First-principles data

compound	space group	system	theory	remark	result
TMS-silylated amorphous SiO2 with 2.1 O-SiMe3 and 2.1 OH per nm²	-	O atom (in C5H10O2; bonded to C, and to Si of the surface) of reacted tBuCOOH (turned into C6H13O2 (with CH3 from the slab, on Si)), adsorbed at a surface density of 0.69 × 10¹⁴ per cm²	HSE06 ΔSCF on r²SCAN+rVV10 geometries	not checked against measurements; one small patch, and a learned potential made the glass; the surface is metastable, as it has a lower form; other products may be lower	core-level O 1s binding-energy shift (relative to O bonded to C in gaseous tBuCOOH) -1.52 eV
rhombohedral perovskite LaAlO3	-	B at the Al position, optimal growth conditions for doping, B at -5.8 eV and Al at -7.18 eV on a chemical-potential scale where the pure elements are 0	r²SCAN with HSE06 band edges	not checked against measurements	formation energy E_f of the defect with charge +4 for a Fermi level at the top of the valence band -0.55 eV
bare θ-TaN(0001), ending in Ta	-	surface Ta atom (bonded to H and 3 N, and to O of the adsorbate; level with the adsorbate-free surface's top heavy atom) beside reacted hexafluoroacetylacetone (enol) (split into C5HF6O2 (on Ta) and H (on Ta)), adsorbed at a surface density of 1.12 × 10¹⁴ per cm²	r²SCAN on r²SCAN+rVV10 geometries	the surface is metastable, as it has a lower form; other products may be lower	initial-state Bader charge of Ta (no core hole) 1.23 e; QTAIM charge of Ta in the presence of the core hole, including the hole's charge 0.62 e
Si-Ge bond-breaking step in wet etching of SiGe (modeled by the Si(GeH3)(OH)2-GeH3 cluster) by liquid water	-	associative mechanism, in pure water, 4 extra water molecules treated explicitly	ωB97M-V/SMD//B3LYP-D4	this method missed its lab check	electronic energy of the product complex relative to the isolated reactants -132.0 kJ/mol
α-GaN	-	Zn at the Ga position complexed with Cd at the Ga position, charge -1, spin 1/2, about C1 symmetry, nucleus: Ga with 4 N at 1.92 to 1.95 Å, 1.92 Å from the atom with the most spin	HSE06	the isotropic part lacks core polarization	⁶⁹Ga principal hyperfine coupling constant (smallest in magnitude) -81.5 MHz; ⁶⁹Ga A-tensor eigenvalue of intermediate magnitude -84.7 MHz; ⁶⁹Ga principal hyperfine coupling constant (largest in magnitude) -88.7 MHz
alpha-Al2O3	R-3c	interstitial Pt atom, charge -1, spin 1/2, about C1 symmetry, nucleus: Al with 5 O at 1.79 to 2.07 Å, 2.31 Å from the atom with the most spin	HSE06	this charge is never the stable one; the isotropic part lacks core polarization	isotropic ²⁷Al HFCC 113 MHz; ²⁷Al anisotropic hyperfine constant b (A∥ = a + 2b) 5.98 MHz
vapor-phase conversion of WH3(O)Cl and BH3 into WH4(O) and BH2Cl by exchange of ligands	-	-	PBE0-D3(BJ)//ωB97X-D3(BJ)	not checked against measurements	enthalpy of reaction at 298 K 93.4 kJ/mol
amorphous oxide of Ga and Zn in the atomic ratio 2:1	-	Ga atom (with a share of the trapped electrons; neighbours O at 1.85, 2.00 and 2.00 Å; nearest metal Ga at 2.47 Å; 1.76 Å from the defect) at an O vacancy with one H 3.5 Å away (charge -1; as H on metal; the missing O was bonded to 2 Ga and 1 Zn; the metals nearest to the vacant site are Ga at 1.3 Å, Ga at 1.8 Å, Zn at 2.1 Å, Ga at 3.2 Å and Ga at 3.5 Å)	HSE06 on r²SCAN geometries	such values missed their lab check; a learned potential made the glass; metals trap two of the electrons; the sign means little, as η is near 1	C_Q(⁷¹Ga) -26.6 MHz; EFG asymmetry parameter η 0.94
AlN(0001) with 3/4 ML of F (1 ML = one per top-layer Al atom)	-	surface Al atom (bonded to 3 N and F; 1.8 Å below the adsorbate-free surface's top heavy atom; Al-N 1.87 to 1.93 Å, Al-F 1.91 Å) beside intact adsorbed Hf(NMe2)4, adsorbed at a surface density of 1.00 × 10¹⁴ per cm²	r²SCAN ΔSCF on r²SCAN+rVV10 geometries	its lab check passed, but had no case like this; the slab has an unscreened polarization field; partly dissociated, with a bond stretched by over 18%; the slab's own field lowers the top's lines by roughly 0.55 eV against the substrate's; a bond of the surface opens	XPS chemical shift of Al 2p3/2 from the substrate component 0.78 eV; initial-state component of the Al 2p3/2 binding energy shift with respect to the substrate line 0.61 eV
amorphous oxide of Ga and Zn in the atomic ratio 1:2	-	O atom (bonded to 2 Ga and 2 Zn; 3.75 Å from the defect) at interstitial H (charge -1; as a hydroxyl; nearest metals Zn at 2.4 Å, Zn at 2.5 Å, Ga at 2.6 Å, Zn at 2.7 Å and Ga at 3.2 Å)	HSE06 on r²SCAN geometries	such values missed their lab check; a learned potential made the glass; the structure isn't a minimum in HSE06; metals trap two of the electrons, and in HSE06 such forms are almost never as stable as charge +1; includes a lasting rearrangement of the glass	oxygen-17 quadrupolar coupling C_Q -3.22 MHz
NH3-assisted Si-Ge hydrolysis step in aqueous etching of SiGe (modeled by the Si(GeH3)2(OH)-GeH3 cluster)	-	reactants plus 3 explicit H2O, etchant conc. 1 M, direct non-adduct route	ωB97M-V/SMD//B3LYP-D4	this method missed its lab check	ΔE_elec of the reactant complex vs. separated reactants -46.6 kJ/mol; electronic energy of the first transition state relative to the separated reactants (Si-O forms, Si-Ge breaks and H transfer) 2.2 kJ/mol; electronic energy of the intermediate (bond cleaved, new group on the center) relative to the separated reactants -46.7 kJ/mol; electronic energy of the second saddle point (H transfer) relative to the separated-reactant asymptote -23.6 kJ/mol; electronic energy of the product complex relative to the isolated reactants -108.8 kJ/mol
oxidative addition W(CO)5(g) + HF(g) → WHF(CO)5(g)	-	-	PBE0-D3(BJ)//ωB97X-D3(BJ)	the same calculation in ωB97M-V missed its lab check on transition metals' reaction enthalpies; the path may end in a higher isomer of the product	enthalpy of reaction at 298 K -49.1 kJ/mol
ScAl	Pm-3m	vacancy-mediated Ga diffusion, from substitutional Ga on the Sc sublattice plus an Sc vacancy, the most stable pair having Ga on an Al site	optB86b-vdW on r²SCAN geometries	not checked against measurements; the host rearranges differently round the pair and the lone vacancy	solute–vacancy binding enthalpy at 0 K (positive when the pair is bound) 0.37 eV
the reaction Si(CH3)3(N(C(CH3)(NCH3))(CH3))* → Si(CH3)2(N(C(CH3)(NCH3))(CH3))* + CH3* on Co(0001)	-	-	rev-vdW-DF2	not checked against measurements	ΔEr (each adsorbed species calculated separately) -0.78 eV
Si–C bond cleavage in the SiC or SiCO cluster model SiF3-C(SiH3)3 by HF in aqueous solution	-	3 extra explicit H2O, [etchant] = 1 M, associative pathway	r²SCAN-D4/SMD//B3LYP-D4	this method missed its lab check	ΔG of the reactant complex vs. separated reactants (25 °C) 27.9 kJ/mol; ΔG_TS1 referenced to the separate reactants (Si–F bond making and H transfer, T = 25 °C) 33.2 kJ/mol; Gibbs energy of the addition intermediate at 25 °C measured from the isolated reactants 7.7 kJ/mol; ΔG(isolated reactants → transition state 2) for Si–C cleavage accompanied by H transfer at 25 °C 119.3 kJ/mol; G_rel of the product complex (25 °C, reference: infinitely separated reactants) -69.3 kJ/mol
zinc-blende Si0.5Ge0.5	-	P at the Si position complexed with P at the Ge position, an ordered alloy, charge +1, spin 1/2, about C3v symmetry, nucleus: Ge with 1 P at 2.38 Å and 3 Si at 2.39 to 2.41 Å, 2.38 Å from the atom with the most spin, mean of 3 alike	DD-PBE0 on HSE06 geometries	-	Voronoi spin population of the atom 0.025 electrons